Calculated properties

(2×1)-reconstructed silicon (100) surface with one bromine atom bonded to each dimer atom, one impact of a neutral 25 eV Ne atom, incidence normal to the surface, impact site 0.1 Å from the uppermost Si atom, passing 0.77 Å from Br sitting 2.1 Å above the top and 0.10 Å from Si sitting at the top, target at 0 K, depths relative to the host's topmost atom, positive down by r²SCAN molecular dynamics (remark: one trajectory, not a mean) → kinetic energy of the slab (at 27.1 fs) 8.53 eV, kinetic energy of the slab (at 33.1 fs) 8.96 eV, kinetic energy of the slab (at 42.5 fs) 13.83 eV, kinetic energy of the slab (at 49.8 fs) 14.40 eV, kinetic energy of the slab (at 63.7 fs) 13.07 eV, kinetic energy of the slab (at 70.6 fs) 12.32 eV
chlorinated m-HfO2(-111) with 2.3 terminal Cl and 6.9 bridging Cl per nm², one impact of a neutral 15 eV Ar atom, incident along the normal, aimed at a point 0.1 Å from the highest Hf atom, on a line that passes 0.10 Å from Hf at the top and 1.27 Å from O 1.5 Å below the top, slab at 0 K, depths below the host's highest atom, negative above it by r²SCAN molecular dynamics (remark: one trajectory, not a mean) → kinetic energy of the slab (at 1.3 fs) 0.00 eV, kinetic energy of the slab (at 8.9 fs) 0.00 eV, kinetic energy of the slab (at 16.6 fs) 0.01 eV, kinetic energy of the slab (at 24.3 fs) 0.14 eV, kinetic energy of the slab (at 34.3 fs) 1.42 eV, kinetic energy of the slab (at 44.2 fs) 3.90 eV